Al2BN3 [No. 6]
functional: r²SCAN
formation energy: -1.28 eV per atom

FeIn2Se3S [P21/m]
functional: r2SCAN+rVV10
formation energy: -0.59 eV per atom

Sc2AlN3 [No. 36]
functional: r²SCAN
formation energy: -1.94 eV per atom

UNb3 [No. 166]
functional: r²SCAN
formation energy: 0.00 eV per atom

Sr3ScInSb4 [No. 19]
functional: r²SCAN
formation energy: -1.03 eV per atom

CuFe2O2F4 [No. 136]
functional: r2SCAN+U+rVV10
formation energy: -2.02 eV per atom

GaAl2MoTe6 [No. 5]
functional: r2SCAN+rVV10
formation energy: -0.36 eV per atom

MgBeO2 [No. 29]
functional: r²SCAN
formation energy: -2.93 eV per atom

Li5AsO [No. 15]
functional: r2SCAN+rVV10
formation energy: -1.29 eV per atom

Zr2GeO2 [P-1]
functional: r²SCAN
formation energy: -2.53 eV per atom

Y8Si [No. 14]
functional: r²SCAN
formation energy: -0.20 eV per atom

LiNbFeCoP2 [No. 115]
functional: r²SCAN
formation energy: -0.69 eV per atom